First-principles data

- 1T-stannic sulfide, atomically thin sheet, 2-layer: r2SCAN+D3(BJ) calculated minimum direct energy gap 2.151 eV [experiment: bulk SnS2 (CdI2 type, P-3m1): smallest direct gap = 2.88 eV (single crystal, forbidden direct transitions, optical absorption)]
- Ni2InSb [#31], (100) slab, thickness t = 5.8 Å: r²SCAN DOS near E_F (about ±0.2 eV) 0.597 states/eV per atom
- Li2ZnCdP2 [#115]: DFT-LDA alloy formation enthalpy from the F-43m parent compounds LiZnP and LiCdP 9.283 meV/atom
- tantalum(III) nitride [#194], (10-10) slab, thickness t = 7.6 Å: DFT-LDA (remark: doubtful: it includes the strain energy of another functional's geometry) γ_surf 2.65 J m⁻²